First-principles data

pair of bare Cu(111) and, as its reference, amorphous SiO2 with 4.1 OH/nm², initial uptake of tetrakis(tert-butoxo)hafnium after the inhibitor bis(dimethylamino)dimethylsilane (100 Pa; a layer with a one-molecule gap in each cell wherever it stays), precursor pressure of 10 Pa by transition-state theory on rev-vdW-DF2//r²SCAN+rVV10 (no better than guessing on published processes) (remark: this method missed its lab check on sticking probabilities; first steps on ideal surfaces, not a film's selectivity; one patch of a glass that a learned potential made; the limits are for a further step that takes 1 s or no time; the slab has a lower form; this approach missed its lab check on selectivity; uptake on SiO2 may be too high) -> lower limit of log10 of the uptake-rate ratio Cu(111)/SiO2 at 250 °C -0.2, upper limit of log10 of the uptake rate on Cu(111) over that on SiO2 at 250 °C 2.7